Calculated properties

compound; symmetry; theory; remark; result; measured
Rb2Cu2TiSe4; Ibam; r2SCAN+rVV10; -; magnetic moment 0.00 μB per atom; -
Rh-Cd-In compound Rh5Cd2In37; P422, no. 89; a learned potential, harmonic, on a structure that the potential relaxed and DFT didn't; -; "frequency of the softest zone-centre optic mode with a machine-learning interatomic potential (negative when imaginary) -14 1/cm; maximum phonon frequency at Γ from a machine-learned interatomic potential (no NAC) 192 1/cm; lowest vibrational wavenumber among modes that double the unit cell (machine-learned force field, negative when imaginary) -14 1/cm; largest imaginary phonon frequency from a machine-learning potential (given as negative, 0 if none) -14 1/cm; highest phonon wavenumber calculated with a machine-learning force field 194 1/cm"; -
Li2WO4·H2O; P1, no. 1; DFT (r2SCAN); -; calculated minimum direct band gap 5.73 eV; -
NiO; Fm-3m; DFT (r2SCAN); -; formation enthalpy -1.17 eV/atom; formation enthalpy = -239.7 kJ/mol (298.15 K)
Sr-Ag-Sn compound SrAgSn; P63/mmc, no. 194; r2SCAN+rVV10; -; "ρ 6.19 g/cm³; formation energy with respect to competing phases 73 meV per atom; cohesive energy 3.37 eV/atom; electronic density of states at the Fermi level N(E_F) 0.53 per eV per atom"; -
NdBiO4 (neodymium bismuth oxide); C2/c, no. 15; DFT (r2SCAN); 4f moments left out; magnetic moment 0.00 μB per atom; -
CsAu2PS4; C2, no. 5; r2SCAN+rVV10; -; formation enthalpy -0.54 eV/atom; -
Li3Be2I7 (lithium beryllium iodide); C2, no. 5; r2SCAN+rVV10; -; V/N 31.6 Å³ per atom; -
Li2CoO2F; Cm, no. 8; r2SCAN+U; -; ⁷Li QCC 0.161 MHz; -
AgCu2SbTe4; I-42m; DFT (r2SCAN); -; formation enthalpy -0.08 eV/atom; -
L12 YPt3; -; DFT (PBEsol); -; "ρ_ph(300 K) along the most conductive axis 14.06 μΩ-cm; resistivity anisotropy ρ_max/ρ_min 1.00; electron-phonon resistivity at 77 K in the Ziman approximation 2.69 μΩ-cm; phonon-limited (1/ρ)(dρ/dT) at T = 300 K 0.35 % per K; Drude scattering time τ at 300 K 14.0 fs; plasma frequency (PBEsol) 4.99 eV"; -
LuInO3 (lutetium indium oxide); R-3, no. 148; hybrid DFT (HSE06); -; calculated minimum direct band gap 4.63 eV; -
Mg-Zn-Al compound MgZnAl; P-62m, no. 189; DFT (r2SCAN); -; "ρ 3.72 g/cm³; cohesive energy 2.26 eV/atom; electronic density of states at the Fermi level N(E_F) 0.289 per eV per atom"; -
KAsTe2; R-3m, no. 166; hybrid DFT (HSE06); -; calculated minimum direct band gap 1.62 eV; -
Zr-Hg compound ZrHg3; Pm-3m, no. 221; DFT (PBEsol); -; "electron-phonon-coupling-weighted log-average phonon energy 8.8 meV; clean-limit London penetration depth 53 nm; clean-limit coherence length 418 nm; relative width of the superconducting gap distribution on the Fermi surface 55 %; λ⟨ω²⟩ 64 meV²; clean-limit depairing current density 8 MA/cm²"; -
Li3NiNCl; Pmm2, no. 25; DFT (r2SCAN); -; "ρ 2.54 g/cm³; cohesive energy 3.50 eV/atom; electronic density of states at the Fermi level N(E_F) 0.20 per eV per atom"; -